Calculated properties

crystal, system, method, remark, result
amorphous Ga-Zn oxide (Ga:Zn = 1:5), "O atom (bonded to 2 Ga and 1 Zn; 2.72 Å from the defect) at an O vacancy holding two H (charge 0; as two H on metals; the missing O was bonded to 2 Ga and 1 Zn; nearest metals Ga at 1.8 Å, Zn at 2.0 Å, Ga at 2.8 Å, Zn at 3.2 Å and Zn at 3.3 Å)", LAK on r2SCAN geometries, "such values missed their lab check; a learned potential made the glass; includes a lasting rearrangement of the glass; the sign means little, as η is near 1", ¹⁷O quadrupole coupling constant (C_Q) -4.62 MHz
amorphous 3:2:1 indium-gallium-zinc oxide, "O atom (bonded to 3 In and 1 Zn; 2.53 Å from the defect) at an O vacancy holding two H (charge +2; as one H on metal and a hydroxyl; the missing O was bonded to 2 In and 1 Ga; nearest metals In at 2.0 Å, In at 2.1 Å, Ga at 2.8 Å, Ga at 3.0 Å and Ga at 3.4 Å)", HSE06 on r2SCAN geometries, such values missed their lab check; a learned potential made the glass, ¹⁷O quadrupole coupling constant (C_Q) 2.94 MHz
Ga2O3 in the amorphous phase, "O atom (bonded to 3 Ga; 2.92 Å from the defect) at an O vacancy holding one H (charge -1; as H on metal; the missing O was bonded to 3 Ga; nearest metals Ga at 1.5 Å, Ga at 1.8 Å, Ga at 2.2 Å, Ga at 3.3 Å and Ga at 3.4 Å)", LAK on r2SCAN geometries, such values missed their lab check; a learned potential made the glass; metals trap two of the electrons, ¹⁷O quadrupole coupling constant (C_Q) 5.57 MHz
a-GaZnO (Ga:Zn = 2:1), "O atom (bonded to 3 Ga; 3.10 Å from the defect) at an O vacancy with one H 2.6 Å away (charge -1; as H on metal; the missing O was bonded to 3 Ga; the metals nearest to the vacant site are Ga at 1.4 Å, Ga at 1.6 Å, Ga at 2.2 Å, Ga at 3.4 Å and Zn at 3.4 Å)", LAK on r2SCAN geometries, such values missed their lab check; a learned potential made the glass; metals trap two of the electrons, ¹⁷O quadrupole coupling constant (C_Q) 5.68 MHz
amorphous 2:1:3 indium-gallium-zinc oxide, "O atom (bonded to 2 In and 1 Zn; 3.79 Å from the defect) at two interstitial H from a split H2 (charge 0; as one H on metal and a hydroxyl; the metals nearest to either H are Zn at 1.7 Å, Zn at 1.8 Å, Zn at 2.2 Å, In at 2.6 Å and In at 2.8 Å)", r2SCAN, "such values missed their lab check; a learned potential made the glass; the sign means little, as η is near 1", ¹⁷O quadrupole coupling constant (C_Q) 4.67 MHz; quadrupolar asymmetry parameter η_Q 0.94
a-InGaO (In:Ga = 1:2), "O atom (bonded to 1 In and 2 Ga; 3.04 Å from the defect) at an O vacancy (charge +2; the missing O was bonded to 1 In and 2 Ga; nearest metals Ga at 2.1 Å, Ga at 2.4 Å, Ga at 2.8 Å, In at 3.2 Å and Ga at 3.4 Å)", HSE06 on r2SCAN geometries, such values missed their lab check; a learned potential made the glass; includes a lasting rearrangement of the glass, ¹⁷O quadrupole coupling constant (C_Q) 6.21 MHz
a-InZnO (In:Zn = 1:5), "O atom (bonded to 2 In and 2 Zn; 3.91 Å from the defect) at an O vacancy (charge +2; the missing O was bonded to 4 Zn; nearest metals Zn at 2.0 Å, Zn at 2.1 Å, Zn at 2.3 Å, Zn at 2.5 Å and Zn at 3.3 Å)", r2SCAN, such values missed their lab check; a learned potential made the glass; includes a lasting rearrangement of the glass, ¹⁷O quadrupole coupling constant (C_Q) 2.61 MHz; quadrupolar asymmetry parameter η_Q 0.52
a-InGaO (In:Ga = 1:5), "O atom (bonded to 1 In and 2 Ga; 3.16 Å from the defect) at interstitial H (charge +1; as a hydroxyl; nearest metals Ga at 2.4 Å, Ga at 2.5 Å, Ga at 2.6 Å, Ga at 2.8 Å and Ga at 3.1 Å)", HSE06 on r2SCAN geometries, such values missed their lab check; a learned potential made the glass; includes a lasting rearrangement of the glass, ¹⁷O quadrupole coupling constant (C_Q) 6.59 MHz
amorphous 5:1:6 indium-gallium-zinc oxide, "O atom (bonded to 3 In and 1 Ga at 1.87 to 2.39 Å), non-defective cell, melt-quench realization 7", HSE06 on r2SCAN geometries, such values missed their lab check; a learned potential made the glass, ¹⁷O quadrupole coupling constant (C_Q) 2.89 MHz
amorphous In-Ga-Zn oxide (In:Ga:Zn = 2:3:1), "O atom (bonded to 1 In, 1 Ga and 1 Zn; 2.73 Å from the defect) at an O vacancy (charge +2; the missing O was bonded to 2 In and 1 Ga; nearest metals In at 1.7 Å, Ga at 2.1 Å, In at 2.5 Å, Ga at 2.8 Å and Zn at 3.0 Å)", r2SCAN, such values missed their lab check; a learned potential made the glass; includes a lasting rearrangement of the glass, ¹⁷O quadrupole coupling constant (C_Q) 6.00 MHz; quadrupolar asymmetry parameter η_Q 0.60
a-GaZnO (Ga:Zn = 1:1), "O atom (bonded to 2 Ga and 1 Zn; 2.87 Å from the defect) at an O vacancy (charge 0; the missing O was bonded to 2 Ga and 1 Zn; nearest metals Ga at 1.7 Å, Zn at 1.9 Å, Ga at 2.9 Å, Ga at 3.0 Å and Ga at 3.6 Å)", HSE06 on r2SCAN geometries, "such values missed their lab check; a learned potential made the glass; includes a lasting rearrangement of the glass; the sign means little, as η is near 1", ¹⁷O quadrupole coupling constant (C_Q) 4.00 MHz
amorphous In-Ga-Zn oxide (In:Ga:Zn = 2:1:2), "O atom (bonded to 3 In; 3.16 Å from the defect) at an O vacancy with one H 2.2 Å away (charge -1; as H on metal; the missing O was bonded to 3 In and 1 Ga; the metals nearest to the vacant site are Ga at 1.6 Å, In at 2.2 Å, In at 2.5 Å, In at 2.5 Å and Ga at 3.4 Å)", r2SCAN, "such values missed their lab check; a learned potential made the glass; it may ionize in a larger cell; metals trap two of the electrons, and in HSE06 such forms are almost never as stable as charge +1", ¹⁷O quadrupole coupling constant (C_Q) 5.68 MHz; quadrupolar asymmetry parameter η_Q 0.76
a-InGaO (In:Ga = 2:1), "O atom (bonded to 3 In at 2.08 to 2.10 Å), non-defective cell, melt-quench realization 5", HSE06 on r2SCAN geometries, such values missed their lab check; a learned potential made the glass, ¹⁷O quadrupole coupling constant (C_Q) 4.71 MHz
amorphous 5:1:3 indium-gallium-zinc oxide, "O atom (bonded to 2 In and 1 Ga; to 3 In and 1 Ga without the defect; 2.86 Å from the defect) at interstitial H (charge -1; as a hydroxyl; nearest metals Zn at 2.3 Å, In at 2.6 Å, Ga at 2.8 Å, In at 2.9 Å and Zn at 3.0 Å)", r2SCAN, "such values missed their lab check; a learned potential made the glass; it may ionize in a larger cell; metals trap two of the electrons, and in HSE06 such forms are almost never as stable as charge +1", ¹⁷O quadrupole coupling constant (C_Q) -2.45 MHz; quadrupolar asymmetry parameter η_Q 0.35
amorphous 1:1:2 indium-gallium-zinc oxide, "O atom (bonded to 1 In, 1 Ga and 1 Zn; 2.97 Å from the defect) at an O vacancy holding two H (charge 0; as two H on metals; the missing O was bonded to 1 In, 1 Ga and 2 Zn; nearest metals In at 2.1 Å, Zn at 2.1 Å, Zn at 2.1 Å, Ga at 2.5 Å and Zn at 3.4 Å)", r2SCAN, such values missed their lab check; a learned potential made the glass, ¹⁷O quadrupole coupling constant (C_Q) 6.00 MHz; quadrupolar asymmetry parameter η_Q 0.45
amorphous In-Zn oxide (In:Zn = 1:2), "O atom (bonded to 1 In and 3 Zn; 3.77 Å from the defect) at an O vacancy holding one H (charge -1; as H on metal; the missing O was bonded to 2 In and 2 Zn; nearest metals Zn at 1.9 Å, In at 1.9 Å, Zn at 2.4 Å, In at 2.6 Å and Zn at 3.0 Å)", r2SCAN, "such values missed their lab check; a learned potential made the glass; it may ionize in a larger cell; metals trap two of the electrons, and in HSE06 such forms are almost never as stable as charge +1", ¹⁷O quadrupole coupling constant (C_Q) -2.43 MHz; quadrupolar asymmetry parameter η_Q 0.33
amorphous 10:1:1 indium-gallium-zinc oxide, "O atom (bonded to 3 In and 1 Ga; 3.81 Å from the defect) at interstitial H (charge -1; as H on metal; nearest metals In at 1.9 Å, In at 2.1 Å, Ga at 2.3 Å, Ga at 2.6 Å and In at 2.8 Å)", r2SCAN, such values missed their lab check; a learned potential made the glass; usually not the lowest form at this charge, ¹⁷O quadrupole coupling constant (C_Q) -2.26 MHz; quadrupolar asymmetry parameter η_Q 0.44
a-InZnO (In:Zn = 5:1), "O atom (bonded to 4 In; 3.90 Å from the defect) at interstitial H (charge -1; as a hydroxyl; nearest metals In at 2.7 Å, In at 2.7 Å, In at 2.9 Å, In at 3.3 Å and In at 3.3 Å)", r2SCAN, "such values missed their lab check; a learned potential made the glass; metals trap two of the electrons, and in HSE06 such forms are almost never as stable as charge +1; includes a lasting rearrangement of the glass", ¹⁷O quadrupole coupling constant (C_Q) 2.05 MHz; quadrupolar asymmetry parameter η_Q 0.35
amorphous 4:2:3 indium-gallium-zinc oxide, "O atom (bonded to 2 In and 2 Ga; 2.76 Å from the defect) at an O vacancy with one H 2.8 Å away (charge -1; as H on metal; the missing O was bonded to 3 In; the metals nearest to the vacant site are In at 1.9 Å, In at 2.0 Å, In at 2.5 Å, In at 3.1 Å and In at 3.2 Å)", r2SCAN, "such values missed their lab check; a learned potential made the glass; metals trap two of the electrons, and in HSE06 such forms are almost never as stable as charge +1", ¹⁷O quadrupole coupling constant (C_Q) -2.26 MHz; quadrupolar asymmetry parameter η_Q 0.61
amorphous Ga-Zn oxide (Ga:Zn = 5:1), "O atom (bonded to 2 Ga and 1 Zn; 2.72 Å from the defect) at two interstitial H from a split H2 (charge 0; as one H on metal and a hydroxyl; the metals nearest to either H are Ga at 1.6 Å, Ga at 2.4 Å, Ga at 2.5 Å, Zn at 2.8 Å and Ga at 3.0 Å)", r2SCAN, such values missed their lab check; a learned potential made the glass, ¹⁷O quadrupole coupling constant (C_Q) 5.62 MHz; quadrupolar asymmetry parameter η_Q 0.12
amorphous 4:1:1 indium-gallium-zinc oxide, "O atom (bonded to 2 In and 1 Ga; 3.83 Å from the defect) at an O vacancy holding one H (charge -1; as H on metal; the missing O was bonded to 1 In and 2 Ga; nearest metals Ga at 1.6 Å, In at 1.7 Å, Ga at 2.1 Å, In at 3.5 Å and In at 3.6 Å)", HSE06 on r2SCAN geometries, "such values missed their lab check; a learned potential made the glass; it may ionize in a larger cell; metals trap two of the electrons, and in HSE06 such forms are almost never as stable as charge +1", ¹⁷O quadrupole coupling constant (C_Q) 5.22 MHz
a-InZnO (In:Zn = 2:1), "O atom (bonded to 3 In and 1 Zn at 2.10 to 2.19 Å), non-defective cell, melt-quench realization 5", HSE06 on r2SCAN geometries, such values missed their lab check; a learned potential made the glass, ¹⁷O quadrupole coupling constant (C_Q) 2.37 MHz
amorphous 1:4:1 indium-gallium-zinc oxide, "O atom (bonded to 1 Ga and 2 Zn; 1.63 Å from the defect) at an O vacancy with one H 2.5 Å away (charge +1; as H on metal; the missing O was bonded to 3 Ga; the metals nearest to the vacant site are Ga at 1.8 Å, Ga at 2.2 Å, Ga at 2.3 Å, Zn at 2.8 Å and Ga at 3.1 Å)", r2SCAN, such values missed their lab check; a learned potential made the glass, ¹⁷O quadrupole coupling constant (C_Q) 4.90 MHz; quadrupolar asymmetry parameter η_Q 0.89
amorphous In-Ga-Zn oxide (In:Ga:Zn = 3:1:1), "O atom (bonded to 2 In and 1 Zn; 2.79 Å from the defect) at an O vacancy holding one H (charge -1; as H on metal; the missing O was bonded to 3 In and 1 Ga; nearest metals Ga at 1.6 Å, In at 1.8 Å, In at 2.3 Å, In at 2.7 Å and In at 3.4 Å)", HSE06 on r2SCAN geometries, "such values missed their lab check; a learned potential made the glass; metals trap two of the electrons, and in HSE06 such forms are almost never as stable as charge +1", ¹⁷O quadrupole coupling constant (C_Q) 5.90 MHz
amorphous 1:3:2 indium-gallium-zinc oxide, "O atom (of a hydroxyl; neighbours Ga at 1.86 Å (which has 4 O), Zn at 2.07 Å (5 O); H at 0.969 Å; 0.97 Å from the defect) at interstitial H (charge -1; as a hydroxyl; nearest metals Ga at 2.3 Å, Zn at 2.5 Å, Zn at 3.0 Å, In at 3.2 Å and Zn at 3.4 Å)", HSE06 on r2SCAN geometries, "such values missed their lab check; a learned potential made the glass; metals trap two of the electrons, and in HSE06 such forms are almost never as stable as charge +1", ¹⁷O quadrupole coupling constant (C_Q) 7.87 MHz; quadrupolar asymmetry parameter η_Q 0.75
amorphous In-Ga oxide (In:Ga = 3:1), "O atom (bonded to 4 In at 2.09 to 2.25 Å) (the higher in coupling of 2 such), defect-free, quenched sample 8", r2SCAN, such values missed their lab check; a learned potential made the glass, ¹⁷O quadrupole coupling constant (C_Q) -1.62 MHz; quadrupolar asymmetry parameter η_Q 0.67
a-InGaO (In:Ga = 1:1), "O atom (bonded to 3 In and 1 Ga; 3.30 Å from the defect) at an O vacancy (charge 0; the missing O was bonded to 1 In and 2 Ga; nearest metals Ga at 1.5 Å, In at 1.6 Å, Ga at 2.6 Å, Ga at 3.3 Å and In at 3.4 Å)", r2SCAN, such values missed their lab check; a learned potential made the glass, ¹⁷O quadrupole coupling constant (C_Q) -3.43 MHz; quadrupolar asymmetry parameter η_Q 0.77
a-InZnO (In:Zn = 1:1), "O atom (neighbours In at 2.14 Å (which has 5 O), In at 2.15 Å (4 O), In at 2.16 Å (4 O); 1.53 Å from the defect) at an O vacancy (charge +2; the missing O was bonded to 4 In; nearest metals In at 1.7 Å, In at 2.5 Å, In at 2.7 Å, In at 2.7 Å and Zn at 3.5 Å)", HSE06 on r2SCAN geometries, such values missed their lab check; a learned potential made the glass; the structure isn't a minimum in HSE06, ¹⁷O quadrupole coupling constant (C_Q) 5.35 MHz; quadrupolar asymmetry parameter η_Q 0.33
In2O3 in the amorphous phase, "O atom (bonded to 4 In; 2.70 Å from the defect) at interstitial H (charge +1; as a hydroxyl; nearest metals In at 2.6 Å, In at 2.6 Å, In at 2.6 Å, In at 2.7 Å and In at 2.8 Å)", LAK on r2SCAN geometries, such values missed their lab check; a learned potential made the glass, ¹⁷O quadrupole coupling constant (C_Q) -3.33 MHz
amorphous 3:1:2 indium-gallium-zinc oxide, "O atom (bonded to 2 In, 1 Ga and 1 Zn; to 1 In, 1 Ga and 1 Zn without the defect; 3.81 Å from the defect) at interstitial H (charge +1; as a hydroxyl; nearest metals Ga at 2.3 Å, In at 2.7 Å, In at 2.7 Å, In at 2.9 Å and In at 2.9 Å)", r2SCAN, such values missed their lab check; a learned potential made the glass; includes a lasting rearrangement of the glass, ¹⁷O quadrupole coupling constant (C_Q) -3.01 MHz; quadrupolar asymmetry parameter η_Q 0.80
amorphous In-Zn oxide (In:Zn = 1:3), "O atom (bonded to 3 In and 1 Zn at 2.08 to 2.23 Å), defect-free, quenched sample 6", HSE06 on r2SCAN geometries, such values missed their lab check; a learned potential made the glass, ¹⁷O quadrupole coupling constant (C_Q) -2.20 MHz
a-GaZnO (Ga:Zn = 1:2), "O atom (bonded to 1 Ga and 3 Zn; 3.79 Å from the defect) at an O vacancy (charge +2; the missing O was bonded to 2 Ga and 2 Zn; nearest metals Zn at 2.1 Å, Ga at 2.5 Å, Ga at 2.6 Å, Ga at 2.6 Å and Zn at 2.7 Å)", HSE06 on r2SCAN geometries, such values missed their lab check; a learned potential made the glass, ¹⁷O quadrupole coupling constant (C_Q) -2.14 MHz